Simulation summary

transition-state theory on optB88-vdW//r2SCAN+rVV10 predicts that the reaction HfCp(NMe2)3 → Hf(C5H5)(NMe2)2* + NMe2* (HfCp(NMe2)3 = (cyclopentadienyl)tris(dimethylamido)hafnium) on amorphous HfO2 with 6.7 F per nm² (1.19 nm² cell, gas at 10 Pa) (remark: r2SCAN+rVV10 missed its lab check on sticking probabilities; a higher saddle may lie on the way; no saddle was found; one patch of a glass that a learned potential made; the product can fall back, so it assumes a further step that takes 1 s; the slab has a lower form) has a log10 of the net rate per site in s⁻¹, ignoring competing reactions (150 °C) of 4.1, a log10 of the net rate per site in s⁻¹, ignoring competing reactions (250 °C) of 4.0, a log10 of the net rate per site in s⁻¹, ignoring competing reactions (350 °C) of 1.6 and a log10 of the net rate per site in s⁻¹, ignoring competing reactions (450 °C) of -1.0.

transition-state theory on r2SCAN+rVV10 gives the reaction [C8H17S]* + HfCl4 → Cl* + [C8H17S]HfCl3 at a full inhibitor layer of 1-octanethiol (bound by OctSH → C8H17S* + ½ H2; 6.1 per nm²) on pristine W(110) (in-plane cell area 1.48 nm², pressure of the gas 10 Pa) (remark: not checked against measurements; from a constrained structure, not a true saddle; the top may be a constrained point on the way into the layer; with estimated vibrations) a log10 of the prefactor of the reaction from the adsorbed state in s⁻¹ (250 °C) of 11.6 and a log10 of the rate constant of the reaction from the adsorbed state in s⁻¹ (250 °C) of -37.2.

optB88-vdW//r2SCAN+rVV10 predicts that the reaction HfCl4 → HfCl3* + Cl* at a full inhibitor layer of (dimethylamino)trimethylsilane (bound by SiMe3(NMe2) → SiC5H14N* + ½ H2; 1.9 per nm²), less one molecule per cell, on bare cubic TaN(100), distorted (surface cell area 1.54 nm²) (remark: not checked against measurements; its electronic state is in doubt; the ideal slab's distortion is peculiar to this cell) has a transition-state energy (relative to the separated reactants) of -2.45 eV, an activation barrier (from the adsorbed state) of 0.51 eV and a reaction energy (from the separated reactants to the adsorbed products) of -2.98 eV.

transition-state theory on rev-vdW-DF2//r2SCAN+rVV10 gives tris(tert-butoxy)(hydroxy)silane adsorbed on a full inhibitor layer of aniline (bound by aniline → C6H6N* + ½ H2; 1.9 per nm²), less one molecule per cell, on pristine Ru(0001) (in-plane cell area 1.57 nm², pressure of the gas 10 Pa) (remark: not checked against measurements; with estimated vibrations) a log10 of the equilibrium fractional coverage by the intact molecule, ignoring reactions (250 °C) of 0.0.

rev-vdW-DF2//r2SCAN+rVV10 gives the reaction Mo(PhEt)2 → MoC8H10(H)* + C8H10* (addition of the surface's O-H to its PhEt ligand and its Mo, with what it took from the surface in brackets, in which further bonds part too; Mo(PhEt)2 = bis(ethylbenzene)molybdenum) on H/O/TiN(111) with a full O layer on the next-layer N sites and an H:O ratio of 1:3, H sitting on O (surface cell area 1.62 nm²) (remark: not checked against measurements) a reaction energy (from the separated reactants to the adsorbed products, with the surface annealed) of -1.25 eV.

transition-state theory on optB88-vdW//r2SCAN+rVV10 gives the reaction F* + Hf(MeCp)2Me(OMe) → Me* + Hf(MeCp)2F(OMe) (Hf(MeCp)2Me(OMe) = methoxo(methyl)bis(methylcyclopentadienyl)hafnium) on amorphous SiO2 with a surface F density of 4.1 nm⁻² (in-plane cell area 1.45 nm², pressure of the gas 10 Pa) (remark: r2SCAN+rVV10 missed its lab check on sticking probabilities; a lower path may exist; one patch of a glass that a learned potential made; the adsorbed molecule has a nearly broken bond; the slab has a lower form; with estimated vibrations) a log10 of the rate constant of the reaction from the adsorbed state in s⁻¹ (250 °C) of 2.0.

r2SCAN+rVV10 gives the reaction [C4H9S]* + MoCl5 → Cl* + [C4H9S]MoCl4 at a full inhibitor layer of butanethiol (bound by BuSH → C4H9S* + ½ H2; 5.6 per nm²), less one molecule per cell, on pristine Cu(110) (surface cell area 1.08 nm²) (remark: not checked against measurements) a reaction energy (from the separated reactants to the separated products) of -0.16 eV.

optB88-vdW//r2SCAN+rVV10 predicts that the reaction MoCl5 → MoCl4(Cl)* + Cl* (in which the surface's Si-Cl bond parts, with what it took from the surface in brackets) on β-Si3N4(0001) surface with 6.0 Cl atoms and 6.0 NH groups per nm² (surface cell area 1.50 nm²) (remark: not checked against measurements) has a reaction energy (from the separated reactants to the adsorbed products) of -0.47 eV.

transition-state theory on rev-vdW-DF2//r2SCAN+rVV10 gives the reaction C6H15O3Si* + H2 → Si(nPr)(OMe)3 + H* at a full inhibitor layer of trimethoxy(propyl)silane (bound by Si(nPr)(OMe)3 → SiC6H15O3* + ½ H2; 1.8 per nm²) on bare Pt(111) (1.67 nm² cell, gas at 10 Pa) (remark: r2SCAN+rVV10 missed its lab check on layers' densities and losses; the loss may only thin the layer; the saddle may be that of another motion) a log10 of the net rate per site in s⁻¹, ignoring competing reactions (150 °C) of 0.3, a log10 of the net rate per site in s⁻¹, ignoring competing reactions (250 °C) of 0.9, a log10 of the net rate per site in s⁻¹, ignoring competing reactions (350 °C) of 1.3 and a log10 of the net rate per site in s⁻¹, ignoring competing reactions (450 °C) of 1.6.

transition-state theory on optB88-vdW//r2SCAN+rVV10 gives the reaction Mo(cht)(CO)2* + H2 → Mo(cht)(CO)2(H2) (which leaves the surface) on AlN(0001), with NH2 on three in four of the top Al atoms and NH3 on the rest, carrying the product of Mo(cht)(CO)3 → Mo(cht)(CO)2* + CO (in-plane cell area 1.00 nm², pressure of the gas 10 Pa) (remark: not checked against measurements; a higher saddle may lie on the way; an unconfirmed saddle; the polar slab has an unscreened field) a Arrhenius activation energy of the reaction from the adsorbed state (250 °C) of 0.67 eV, a log10 of the rate constant of the reaction from the adsorbed state in s⁻¹ (250 °C) of 5.0 and a log10 of the reaction probability per collision (250 °C) of -7.0.

transition-state theory on optB88-vdW//r2SCAN+rVV10 predicts that the reaction MoCl5 → MoCl4* + Cl* at a full inhibitor layer of pinacolborane (bound by HBpin → BC6H12O2* + ½ H2; 2.6 per nm²), less one molecule per cell, on pristine Mo(110) (in-plane cell area 1.54 nm², pressure of the gas 10 Pa) (remark: not checked against measurements; an upper limit; its electronic state is in doubt; other bonds change too; with estimated vibrations) has a log10 of the net rate per site in s⁻¹, ignoring competing reactions (250 °C) of 4.1, a log10 of the net rate per site in s⁻¹, ignoring competing reactions (400 °C) of 4.1 and a log10 of the net rate per site in s⁻¹, ignoring competing reactions (550 °C) of 4.0.

transition-state theory on r2SCAN+rVV10 gives the reaction MoO2Cl2 → MoO2Cl* + Cl* at a full inhibitor layer of (dimethylamino)trimethylsilane (bound by SiMe3(NMe2) → SiC5H14N* + ½ H2; 2.0 per nm²), less one molecule per cell, on pristine Rh(111) (in-plane cell area 0.99 nm², pressure of the gas 10 Pa) (remark: not checked against measurements; an upper limit; r2SCAN+rVV10's magnetism here may be an artefact; with estimated vibrations) a log10 of the net rate per site in s⁻¹, ignoring competing reactions (250 °C) of 4.2, a log10 of the net rate per site in s⁻¹, ignoring competing reactions (400 °C) of 4.2 and a log10 of the net rate per site in s⁻¹, ignoring competing reactions (550 °C) of 4.1.

transition-state theory on rev-vdW-DF2//r2SCAN+rVV10 predicts that the reaction O-H* + HfCpCl3 → O-Hf(C5H5)Cl2* + HCl (HfCpCl3 = trichloro(cyclopentadienyl)hafnium) on model Ru native oxide: disordered RuO2 overlayer on Ru(0001), 3.8 OH per nm² (in-plane cell area 1.57 nm², pressure of the gas 10 Pa) (remark: this method missed its lab check on sticking probabilities; a higher saddle may lie on the way; a structure isn't fully relaxed; includes a change of the surface's moments; its electronic state is in doubt; one patch of a glass that a learned potential made; other bonds change too; with estimated vibrations) has a log10 of the rate constant of the reaction from the adsorbed state in s⁻¹ (250 °C) of 1.1.

transition-state theory on HSE06-D3(BJ)//r2SCAN+rVV10 gives the reaction Mo(CO)6 → Mo(CO)5* + CO on GaN(0001) with 0.75 ML OH + 0.25 ML H2O on the surface Ga atoms (in-plane cell area 1.05 nm², pressure of the gas 10 Pa) (remark: r2SCAN+rVV10 missed its lab check on sticking probabilities; the polar slab has an unscreened field; the slab has a lower form) a Arrhenius activation energy of the reaction from the adsorbed state (250 °C) of 1.36 eV, a log10 of the rate constant of the reaction from the adsorbed state in s⁻¹ (250 °C) of -0.4, a log10 of the reverse rate constant in s⁻¹ (250 °C) of 5.3 and a log10 of the reaction probability per collision (250 °C) of -13.6.

HSE06-D3(BJ)//r2SCAN+rVV10 gives H2 adsorbed on a-Ta2O5:OH (4.7 per nm²) with Ru(chd)(CO)2* from the Ru(chd)(CO)3 → Ru(chd)(CO)2* + CO step (surface cell area 1.27 nm²) (remark: not checked against measurements; one patch of a glass that a learned potential made; the precursor's own reaction is doubtful; the slab has a lower form) a molecular adsorption energy (negative if bound) of -0.12 eV.

transition-state theory on rev-vdW-DF2//r2SCAN+rVV10 gives the reaction Hf(NMe2)4 → C8H23HfN4* + H* (by C-H scission; Hf(NMe2)4 = tetrakis(dimethylamido)hafnium) at a full inhibitor layer of aniline (bound by aniline → C6H6N* + H*; 3.6 per nm²) on bare CoSi2(111), ending in a Si-Co-Si trilayer (1.10 nm² cell, gas at 10 Pa) (remark: not checked against measurements; from a constrained structure, not a true saddle; with estimated vibrations) a log10 of the rate constant of the reaction from the adsorbed state in s⁻¹ (250 °C) of -31.2.

r2SCAN+rVV10 gives the reaction Ru(chd)(CO)2* + H2 → RuH(CO)2(chd·H)* on amorphous MoO3 with 4.1 OH per nm² (a model of molybdenum's native oxide), carrying the product of Ru(chd)(CO)3 → Ru(chd)(CO)2* + CO (surface cell area 1.46 nm²) (remark: not checked against measurements; one patch of a glass that a learned potential made; the precursor's own reaction is doubtful) a reaction energy (from the separated reactants to the adsorbed products) of -0.48 eV.